{"formula": "a-InGaZnO4 at a low density of 5.53 g/cm³", "case": "Zn atom (bonded to 4 O and 1 H; to 3 O without the defect; 1.76 Å from the defect) at an O vacancy holding one H (charge +1; as H on metal; the missing O was bonded to 1 Ga and 2 Zn; nearest metals Zn at 2.1 Å, Ga at 2.2 Å, Zn at 2.5 Å, Zn at 3.3 Å and Ga at 3.8 Å)", "xc": "DFT (r2SCAN)", "remark": "such values missed their lab check; a learned potential made the glass; includes a lasting rearrangement of the glass", "electric quadrupole interaction constant C_Q(⁶⁷Zn) [MHz]": 28.4, "quadrupolar asymmetry parameter ηQ": 0.40}